Formula, Symmetry, Functional, Remark, Energy of mixing from LiAg3I4 and LiNa3I4 in the I-42m structure [meV/atom]
LiNa2AgI4, "I-42m, tetragonal", DFT (LDA), doubtful: it includes the strain energy of another functional's geometry, 7.541